Formula & Case & Functional & Remark & D_0 [eV] \\
\hline
the gas-phase dissociation GaH2(NH2) → GaH2 + NH2 & - & PBE0-D3(BJ)//ωB97X-D3(BJ) & not checked against measurements & 3.85 \\
gas-phase dissociation GeMe2(OMe) → GeMe(OMe) + CH3 & - & ωB97M-V//ωB97X-D3(BJ) & not checked against measurements & 1.48 \\
gas-phase dissociation WF6(PMe3) → WF6 + PMe3 & - & r2SCAN-D4//ωB97X-D3(BJ) & not checked against measurements & 0.67 \\
the gas-phase dissociation GaCl(NMe3) → Ga(NMe3) + Cl & - & CCSD(T)//ωB97X-D3(BJ) & not checked against measurements & 4.80 \\
La(CF$_{3}$)$_{2}$ → La(CF$_{3}$) + CF$_{3}$ (gas phase) & - & r2SCAN-D4//ωB97X-D3(BJ) & not checked against measurements; the neutral has a lower form & 3.22 \\
dissociation of AsClBr2 into AsBr2 and Cl in the gas phase & - & B2GP-PLYP-D3(BJ)//ωB97X-D3(BJ) & not checked against measurements & 3.05 \\
reaction SOF(g) → SF(g) + O(g) & - & B2GP-PLYP-D3(BJ)//ωB97X-D3(BJ) & not checked against measurements & 5.28 \\
gas-phase dissociation 1,3,5-C6H3F3 → C6H2F3 (SMILES Fc1[c]c(F)cc(F)c1) + H & parent molecule: 1,3,5-trifluorobenzene & r2SCAN-D4//ωB97X-D3(BJ) & not checked against measurements & 4.85 \\
Ru(NH$_{2}$)$_{2}$ → Ru(NH$_{2}$) + NH$_{2}$ (gas phase) & - & ωB97M-V//ωB97X-D3(BJ) & not checked against measurements; a ground state's spin is unsure & 3.09 \\
reaction GeHBr(g) → GeH(g) + Br(g) & - & PBE0-D3(BJ)//ωB97X-D3(BJ) & not checked against measurements & 3.50 \\
the gas-phase dissociation B(OH) → B + OH & - & CCSD(T)//ωB97X-D3(BJ) & not checked against measurements & 6.68 \\
the gas-phase dissociation Zn(EtCp)2 → Zn(EtCp) + EtCp & - & ωB97M-V//ωB97X-D3(BJ) & not checked against measurements & 2.55 \\
the gas-phase dissociation RuOBr2 → RuOBr + Br & - & B2GP-PLYP-D3(BJ)//ωB97X-D3(BJ) & not checked against measurements; a ground state's spin is unsure & 3.31 \\
gas-phase dissociation SiH(NMe2)3 → Si(NMe2)3 + H & - & r2SCAN-D4//ωB97X-D3(BJ) & not checked against measurements & 3.75 \\
reaction PtI$_{4}$(g) → PtI$_{3}$(g) + I(g) & - & PBE0-D3(BJ)//ωB97X-D3(BJ) & not checked against measurements & 1.25 \\
the gas-phase dissociation GaMeI2 → GaI2 + CH3 & - & r2SCAN-D4//ωB97X-D3(BJ) & not checked against measurements & 2.72 \\
the gas-phase dissociation LaHEt2 → LaEt2 + H & - & PBE0-D3(BJ)//ωB97X-D3(BJ) & not checked against measurements & 2.88 \\
gas-phase dissociation CH3CHFCH3 → iPr + F & parent molecule: 2-fluoropropane & B2GP-PLYP-D3(BJ)//ωB97X-D3(BJ) & not checked against measurements & 4.81 \\
gas-phase dissociation InMe(OiPr) → In(OiPr) + CH3 & - & PBE0-D3(BJ)//ωB97X-D3(BJ) & not checked against measurements & 0.68 \\
gas-phase dissociation TiMe3 → TiMe2 + CH3 & - & CCSD(T)//ωB97X-D3(BJ) & not checked against measurements & 2.87 \\
gas-phase dissociation MgCl(OSiMe3) → Mg(OSiMe3) + Cl & - & PBE0-D3(BJ)//ωB97X-D3(BJ) & not checked against measurements & 4.65 \\
gas-phase dissociation GeH3Me → GeH2Me + H & - & r2SCAN-D4//ωB97X-D3(BJ) & not checked against measurements & 3.48 \\
reaction IrHF(g) → IrF(g) + H(g) & - & B2GP-PLYP-D3(BJ)//ωB97X-D3(BJ) & not checked against measurements; includes a large, rough spin-orbit shift; a ground state's spin is unsure & 2.82 \\
gas-phase dissociation MoCpH → MoH + Cp & - & B2GP-PLYP-D3(BJ)//ωB97X-D3(BJ) & not checked against measurements; a ground state's spin is unsure & 3.34 \\
the gas-phase dissociation BCl2(SMe) → BCl(SMe) + Cl & - & r2SCAN-D4//ωB97X-D3(BJ) & not checked against measurements & 4.90 \\
the gas-phase dissociation PtHMe3 → PtMe3 + H & - & PBE0-D3(BJ)//ωB97X-D3(BJ) & not checked against measurements & 2.24 \\
the gas-phase dissociation BCl2(OEt) → BCl(OEt) + Cl & - & ωB97M-V//ωB97X-D3(BJ) & not checked against measurements & 5.24 \\
RuBr$_{2}$(CO)$_{3}$ → RuBr$_{2}$(CO)$_{2}$ + CO (gas phase) & - & PBE0-D3(BJ)//ωB97X-D3(BJ) & not checked against measurements & 1.39 \\
dissociation of IrCl(NH2) into Ir(NH2) and Cl in the gas phase & - & B2GP-PLYP-D3(BJ)//ωB97X-D3(BJ) & not checked against measurements; a ground state's spin is unsure; spin-contaminated & 3.78 \\
Si(SiH$_{3}$)$_{2}$ → Si(SiH$_{3}$) + SiH$_{3}$ (gas phase) & - & B2GP-PLYP-D3(BJ)//ωB97X-D3(BJ) & not checked against measurements & 2.64 \\
the gas-phase dissociation FeO(OH) → Fe(OH) + O & - & r2SCAN-D4//ωB97X-D3(BJ) & not checked against measurements; a ground state's spin is unsure & 4.99 \\
gas-phase dissociation InH2(iPr) → InH2 + iPr & - & r2SCAN-D4//ωB97X-D3(BJ) & not checked against measurements & 1.99 \\